DFT results

According to PBE, fcc nickel (non-spin-polarized) (remark: doubtful: it includes the strain energy of another functional's geometry) has an energy with respect to the ferromagnetically initialized state of 57.85 meV per Ni atom. According to LDA, orthorhombic NiWO4 (nickel tungstate) [#65] (↑↓↑↓ spin stacking of (110) planes) (remark: doubtful: it includes the strain energy of another functional's geometry) has an energy with respect to the ferromagnetically initialized state of -11.77 meV per Ni atom.